DFT results

compound  system  functional  remark  result
clean Ru(0001)  C atom (bonded to H and 2 C, and to Ru of the surface; one of 3 alike) of intact adsorbed aniline, surface coverage 0.99 nm⁻²  RPBE ΔSCF on r2SCAN+rVV10 geometries  not checked against measurements  C 1s binding energy plus the adsorbate-free surface's work function, relative to the binding energy of C bonded to H and 2 C in aniline vapor with heavy neighbors 1.39 and 1.40 Å away -0.36 eV
hydroxylated monoclinic HfO2(-111), with 2.3 terminal OH and 2.3 bridging OH per nm²  C atom (bonded to 2 H, C and P) of intact adsorbed BuPO3H2, coverage 0.76 per nm²  PBEsol ΔSCF on r2SCAN+rVV10 geometries  not checked against measurements; at best metastable, as a reacted form is lower  core-level C 1s binding-energy shift (relative to C bonded to 2 H, C and P in gaseous BuPO3H2) -0.70 eV
SiO2(101) (α-cristobalite, single SiOH: 4.9 nm⁻²)  C atom (in a molecule with no bond to the surface; bonded to 3 H and C; one of 4 alike) of intact adsorbed SiH3(NiPr2), surface coverage 0.61 nm⁻²  PBEsol ΔSCF on r2SCAN+rVV10 geometries  not checked against measurements  C 1s BE shift (reference: C attached to C and 3 H in SiH3(NiPr2) vapor) 0.02 eV
Cl–Si(100)(2×1) with one Si–Cl bond per dimer atom  C atom (in C2H4; bonded to 2 H and C, and to Si of the surface; one of 2 alike) of reacted C2H4 (inserted into a surface Si-Si bond), surface coverage 0.85 nm⁻²  r2SCAN ΔSCF on r2SCAN+rVV10 geometries  not checked against measurements; other products may be lower  C 1s BE shift (reference: C attached to C and 2 H in C2H4 vapor) -1.33 eV; C 1s chemical shift in the initial-state approximation, referenced to carbon bonded to 2 H and one C in the free C2H4 molecule 1.13 eV; C 1s final-state shift vs. C with 2 H and one C as nearest neighbors in C2H4 vapor -2.46 eV
(0001)-oriented α-Al2O3 with its surface hydroxylated to 15.3 bridging OH per nm²  C atom (bonded to 3 H and C; one of 2 alike) of intact adsorbed AlMe2(OiPr), surface coverage 0.73 nm⁻²  r2SCAN ΔSCF on r2SCAN+rVV10 geometries  not checked against measurements  carbon 1s core-electron binding energy shift (ΔCEBE) relative to C bonded to 3 H and one C in gaseous (CH3)2AlOCH(CH3)2 -1.36 eV; initial-state part of the C 1s shift (relative to C bonded to 3 H and C in gaseous AlMe2(OiPr)) -0.60 eV; final-state (screening) part of the C 1s shift (relative to C bonded to 3 H and C in gaseous AlMe2(OiPr)) -0.76 eV
Mo(110) with one threefold-site O atom per two top-layer Mo atoms (2×1 periodicity)  C atom (in C3H9Si; bonded to 3 H and Si; one of 3 alike) of the adsorbed product of the step SiMe3(NMe2) → SiMe3* + NMe2*, surface coverage 0.89 nm⁻²  PBEsol ΔSCF on r2SCAN+rVV10 geometries  not checked against measurements; the product may have lower forms; the hole is probably overscreened in this small cell  C 1s core-level shift vs. C bound to 3 H and Si in gas-phase DMATMS after adding the work function of the adsorbate-free surface -0.25 eV
clean Ir(111)  C atom (bonded to 3 H and N; one of 8 alike) of intact adsorbed Ti(NMe2)4, surface coverage 0.98 nm⁻²  PBEsol ΔSCF on r2SCAN+rVV10 geometries  not checked against measurements  C 1s core-level shift (CLS) from C bonded to 3 H and one N in an isolated TDMAT molecule, referred to the vacuum level by adding the adsorbate-free slab's work function -0.07 eV